{"formula": "Fe2RhCo(001) surface", "sg": "Cmcm", "case": "slab thickness = 8.3 Å", "xc": "LDA (VWN)", "remark": "doubtful: it includes the strain energy of another functional's geometry", "E_surf [J/m^2]": 2.58}
{"formula": "RuNiAl2", "sg": "P4/mmm", "case": "(110) surface, 8.4 Å film", "xc": "vdW-DF-cx", "remark": "doubtful: it includes the strain energy of another functional's geometry", "E_surf [J/m^2]": 2.43}
{"formula": "ordered NiGe0.5Si0.5(100) surface", "sg": "Pmn2_1", "case": "slab thickness = 3.4 Å", "xc": "PBE", "E_surf [J/m^2]": 1.46}
{"formula": "CdSb(001) surface", "sg": "Pbca", "case": "slab thickness = 8.7 Å", "xc": "MACE-MPA-0 (machine-learned potential)", "E_surf [J/m^2]": 0.26}
{"formula": "SnPb2S3(010) surface", "sg": "Immm", "case": "slab thickness = 8.8 Å", "xc": "LDA", "E_surf [J/m^2]": 0.39}
{"formula": "V2TaMoC4(010) surface", "sg": "C2/m", "case": "slab thickness = 7.5 Å", "xc": "PET-OMAD-S (machine-learned potential)", "E_surf [J/m^2]": 3.03}
{"formula": "orthorhombic InS", "sg": "Pnnm", "case": "(010) surface, 10.7 Å film", "xc": "r2SCAN", "E_surf [J/m^2]": 0.95}
{"formula": "FeCoB(010) surface", "sg": "Ima2", "case": "slab thickness = 5.0 Å", "xc": "PBE", "E_surf [J/m^2]": 3.09}
{"formula": "AgLiS(100) surface", "sg": "Cmcm", "case": "slab thickness = 9.0 Å", "xc": "PET-MAD-S 1.6 (machine-learned potential)", "E_surf [J/m^2]": 0.42}
{"formula": "trirutile MgTa2O6(001) surface", "case": "slab thickness = 4.6 Å", "xc": "PBEsol", "E_surf [J/m^2]": 2.82}
{"formula": "α-TiO", "sg": "C2/m", "case": "(100) surface, 16.7 Å film", "xc": "SevenNet-0 (machine-learned potential)", "E_surf [J/m^2]": 1.15}
{"formula": "ordered Zr0.5Ti0.5O2(010) surface", "sg": "Pc", "case": "slab thickness = 5.0 Å", "xc": "MACE-MPA-0 (machine-learned potential)", "E_surf [J/m^2]": 0.70}